Cd(0001) on NiSi2(110) (fluorite structure) was studied in r2SCAN+rVV10, where its W_sep equals 1.17 J/m², its interfacial work of adhesion (bounded above by 2γ of the metal) equals 0.92 J/m², its Young's contact angle equals 0 ° and its interface spacing equals 2.68 Å.
Within r2SCAN+rVV10, a tetragonal Cu₂ZnGeS₄ (001)/orthorhombic InGaN₂ (010) [wurtzite (10-10)] stack is found to have a W_sep of 1.18 J/m², a shortest nearest-neighbour distance across the interface of 1.92 Å and an interfacial dipole shift of -0.02 eV.
Within r2SCAN+rVV10, a rock-salt ErAs (100)/rhombohedral MoS₂ (0001) stack (remark: this method failed a lab check: work of separation) is found to have a W_sep of 0.43 J/m².
a hexagonal WS₂ (0001)/rhombohedral KTbS₂ (0001) stack was studied in r2SCAN+rVV10, where its W_sep equals 0.26 J/m², its shortest nearest-neighbour distance across the interface equals 3.13 Å and its interfacial dipole shift equals 2.18 eV.
Within r2SCAN+rVV10, a hexagonal MoSe₂ (0001)/orthorhombic BaPdS₂ (010) stack is found to have a W_sep of 0.44 J/m², a shortest nearest-neighbour distance across the interface of 3.51 Å and an interfacial dipole shift of 0.86 eV.
Within r2SCAN+rVV10, a trigonal CdAs₂O₆ (10-11)/cubic ZnSe (110) stack is found to have a W_sep of 0.41 J/m², a shortest nearest-neighbour distance across the interface of 2.00 Å and an interfacial dipole shift of 0.51 eV.
Within r2SCAN+rVV10, a cubic Cs₂PbCl₆ (111)/trigonal CaMg₂N₂ (0001) stack is found to have a W_sep of 1.29 J/m², a shortest nearest-neighbour distance across the interface of 2.63 Å and an interfacial dipole shift of 1.94 eV.
a tetragonal ZrH₂ (112)/orthorhombic BaMgF₄ (010) stack was studied in r2SCAN+rVV10 (remark: this method failed a lab check: work of separation), where its W_sep equals 0.72 J/m².